With r2SCAN on HSE06 geometries, we obtain for Co at an interstitial site in α-gallium nitride (charge +1, spin 1, about C3v symmetry, nucleus: Ga with 4 N at 1.94 to 1.96 Å, 3.81 Å from the atom with the most spin, mean of 3 alike) an e²qQ/h for ⁶⁹Ga of -2.95 MHz and a Voronoi spin population of the atom of 0.001 electrons.